DFT results

Compound; Space group; Theory; Result
Zr2SeTe3; P3m1, #156; PBE+D3(BJ); enthalpy of formation -0.87 eV atom⁻¹
Y4SbO4Cl; P2/m, #10; MACE-MPA-0 (machine-learned potential); B0 73 GPa